| Crystal | Space group | Theory | Result |
|---|---|---|---|
| Sc2FeIr9 | P4/mmm | r²SCAN + SOC | magnetic anisotropy constant 1.74 MJ/m³; magnetic anisotropy energy 1.9 meV per magnetic atom |
| BaEuHgTe3 | Cmcm | r²SCAN+rVV10 | quadrupole coupling size (Eu) 64.7 MHz; highest NQR line (Eu) 18.5 MHz |
| SrIrGa2 | P63/mmc | DFT-r2SCAN | volume 21.7 Å³ per atom |
| BiGaAl2Se6 | C2/c | r²SCAN+rVV10 | electrons per atom (filled shells, Bi 6s) 2.0; band centre from the valence band top (filled shells, Bi 6s) -9.80 eV; electrons per atom (filled shells, Bi 6p) 2.3; electrons per atom (filled shells, Ga 4s) 1.0; band centre from the valence band top (filled shells, Ga 4s) -6.93 eV; electrons per atom (filled shells, Ga 4p) 1.7 |